Task: estimate the r2SCAN result for a Si-site vacancy close to the interface of a HfO₂/SiO₂ bilayer on Si(110) (4.4 Å into the Si from interface 4, the lower (110) face of Si against SiO2, at a site bonded to 4 Si, Fermi level at the VBM of Si, against Si) (remark: one site in one model; not checked against measurements).
Answer: ΔH_f (q = +1) 3.82 eV, ΔH_f (q = -1) 4.24 eV and ΔH_f (q = -2) 5.07 eV